We ran PET-MAD-S 1.6 (machine-learned potential) on Ir$_4$Mg$_2$SrSi$_4$ (#121) (uniaxial strain ∥ [100]: -3%, transverse dimensions constant) and found that its energy relative to the unstrained structure is 12.44 meV/atom and its uniaxial stress (tension positive) is -7.513 GPa.
We ran PBEsol on Li$_2$Ge$_2$Te$_3$ (#12) and found that its hole effective mass (harmonic mean over directions) is 0.115 m₀ and its median optical transition energy is 1.963 eV.
We ran r2SCAN+D4 on α-CF4 (C2/c) (remark: doubtful) and found that its hole effective mass (harmonic mean over directions) is 8.351 m₀.
We ran r2SCAN on Nb2TaIrO8 (Imm2) and found that its average volume per atom is 11.6 Å3/atom.
We ran r2SCAN on Cu2Se (Pn-3m) and found that its bulk modulus K is 58 GPa.
We ran PET-MAD-S 1.6 (machine-learned potential) on TiBaP$_2$ (#166) and found that its ΔH$_f$ is -1.12 eV per atom.
When AlRh$_2$Fe (#123) is calculated with SCAN+rVV10, the mean density of states in a window of roughly ±0.2 eV centred on E$_F$ is 0.437 states/eV per atom, the mean magnitude of the group velocity on the Fermi surface is 3.786 10⁵ m/s, the spin polarisation of the electronic states near the Fermi level is -60.63 % and the maximum site-projected spin moment is 3.380 μ_B.
When Pd3Au2In2 (C2/m) (on the lattice of Pd3Cu2In2) is calculated with PBEsol, the mean density of states in a window of roughly ±0.2 eV centred on E$_F$ is 0.317 states/eV per atom.
When Ta$_3$ZrSi$_2$C$_6$ (#156) is calculated with PET-OMAD-S (machine-learned potential), the bulk modulus K is 197 GPa.
We ran rVV10 on W$_3$VHf$_2$ (#123) (same cell size and shape as Ta$_2$VW$_3$) and found that its calculated E$_{gap}$ is 0.00 eV.
We ran PBEsol on AuPtLa$_2$ (#26) and found that its mean density of states in a window of roughly ±0.2 eV centred on E$_F$ is 0.796 states/eV per atom.
We ran HSE06 on Al$_2$Li$_2$SeS$_3$ (#1) (P1 chemical order, 58% hetero-pairs) and found that its ΔH$_f$ is -1.28 eV per atom.